formula & case & method & nuclear quadrupole coupling constant (NQCC) of gallium-69 [MHz] & N↑ − N↓ in the atom's Voronoi cell [electrons] \\
\hline
gallium nitride GaN & Si$_{\mathrm{Ga}}$-Ca$_{\mathrm{Ga}}$ complex, charge +1, spin 1/2, about C1 symmetry, nucleus: Ga with 4 N at 1.92 to 1.98 Å, 1.98 Å from the atom with the most spin & PBEsol on HSE06 geometries & 16.3 & 0.000 \\